| Compound | Space group | Theory | Remark | Energy relative to the composition-weighted average of Ba₄P₂O and Ba₄P₂S in their Cmce forms [meV per atom] |
|---|---|---|---|---|
| Ba₈P₄SO | C2/m, no. 12 | MACE-MPA-0 (machine-learned potential) | doubtful: the cell and its end members may not have kept one structure | 15.58 |